Simulation summary

Within r2SCAN meta-GGA, a (001)-oriented Nb29 O31 Ta1 surface in P4, tetragonal is found to have a surface energy per unit area of 1.49 J/m2.